Calculated properties

Formula, Case, Method, Remark, Ruthenium-carbon distance in the activated complex (bond being broken) [angstrom], "Imaginary frequency of the transition state (magnitude, rigid slab) [cm^-1]", q_Bader(ads) at the TS [e], ZPVE correction to the forward barrier height [eV]
reaction Ru(C6H6)(chd)* → Ru(chd)* + C6H6* on Ru(0001) precovered with 7.5 O per nm², "1.59 nm² cell, chd: 1,3-cyclohexadiene", rev-vdW-DF2, DFT didn't follow the whole path; the saddle is mainly another motion than the bond's breaking, 2.25, 68, 0.19, -0.05